Ba2LaTaO6 (space group #12)
functional: DFT (PBEsol)
softest optical mode frequency at q = 0 (negative if unstable): 64.80 cm^-1
average ε∞: 4.735
orientationally averaged refractive index in the long-wavelength limit: 2.176

Na4BaP2 (space group #166)
functional: DFT (PBEsol)
softest optical mode frequency at q = 0 (negative if unstable): 66.94 cm^-1

SiCl3Br (space group #31)
functional: HSE06+D3(BJ)
softest optical mode frequency at q = 0 (negative if unstable): 30.81 cm^-1

La2CuSiAl6 (space group #99)
functional: PET-OMat-S (machine-learned potential)
softest optical mode frequency at q = 0 (negative if unstable): 70.06 cm^-1

Au2ZnGa2 (space group #164)
functional: r2SCAN meta-GGA
softest optical mode frequency at q = 0 (negative if unstable): 16.32 cm^-1

ordered Cs0.5Rb0.5Te (space group #26), (001) plane strained biaxially by -2%
functional: DFT (PBEsol)
softest optical mode frequency at q = 0 (negative if unstable): 22.33 cm^-1

Ga2Ge2O7 (space group #12)
functional: DFT (PBEsol)
softest optical mode frequency at q = 0 (negative if unstable): -26.97 cm^-1
average ε∞: 3.922
orientationally averaged refractive index in the long-wavelength limit: 1.980

HfTeH2 (space group #166)
functional: PET-OMAD-S+D3(BJ) (machine-learned potential)
softest optical mode frequency at q = 0 (negative if unstable): 42.27 cm^-1

RaAlInTe4 (space group #23), uniaxial ε_[100] = +2.4%, ε⊥ = 0
functional: DFT (PBEsol)
softest optical mode frequency at q = 0 (negative if unstable): 23.99 cm^-1

ordered In0.8Ga0.2Sb (space group #44)
functional: DFT (PBEsol)
softest optical mode frequency at q = 0 (negative if unstable): 34.92 cm^-1

GeIrF6 (space group #148)
functional: DFT (PBEsol)
softest optical mode frequency at q = 0 (negative if unstable): 112.6 cm^-1

HfTaB4 (space group #47)
functional: HSE06 hybrid DFT
softest optical mode frequency at q = 0 (negative if unstable): 154.4 cm^-1

SnGeSi (space group #156), (0001) plane strained biaxially by +2%
functional: GFN1-xTB (tight binding)
softest optical mode frequency at q = 0 (negative if unstable): 32.14 cm^-1

Sc3In2Al2N7 (space group #166), (0001) plane strained biaxially by -2%
functional: r2SCAN meta-GGA
softest optical mode frequency at q = 0 (negative if unstable): 78.62 cm^-1

Sr4Ir2Pt2C3N (space group #69)
functional: HSE06 hybrid DFT
softest optical mode frequency at q = 0 (negative if unstable): 53.76 cm^-1

Ti4AuAg (space group P4/mmm)
functional: EAM (force field)
remark: doubtful: it relaxed to a cell whose proportions differ from the given one's by over 8%
softest optical mode frequency at q = 0 (negative if unstable): 52.32 cm^-1

KAuCl2 (space group #166)
functional: DFT (PBEsol)
softest optical mode frequency at q = 0 (negative if unstable): 79.33 cm^-1
average ε∞: 2.427
orientationally averaged refractive index in the long-wavelength limit: 1.558
signed birefringence (nε − nω): 0.244

ordered Sn0.5Ge0.5S0.75Se0.25 (space group #8), (001) plane strained biaxially by -1%
functional: DFT (PBEsol)
softest optical mode frequency at q = 0 (negative if unstable): 46.89 cm^-1

tetraarsenic triselenide (As4Se3) (space group #166), under 4.5 GPa
functional: DFT-LDA
softest optical mode frequency at q = 0 (negative if unstable): 60.87 cm^-1

ordered KBr0.5I0.5 (space group #166)
functional: DFT (PBEsol)
softest optical mode frequency at q = 0 (negative if unstable): 59.86 cm^-1

MoNi5 (space group #65)
functional: HSE06 hybrid DFT
softest optical mode frequency at q = 0 (negative if unstable): 158.6 cm^-1

ZrPtAg (space group I4mm)
functional: HISS
softest optical mode frequency at q = 0 (negative if unstable): 118.3 cm^-1

Mg2Be3STe4 (space group #160)
functional: DFT (PBEsol)
softest optical mode frequency at q = 0 (negative if unstable): 24.34 cm^-1

CrB-type tungsten monoboride, uniaxial ε_[010] = +2.4%, ε⊥ = 0
functional: HSE06 hybrid DFT
softest optical mode frequency at q = 0 (negative if unstable): 139.1 cm^-1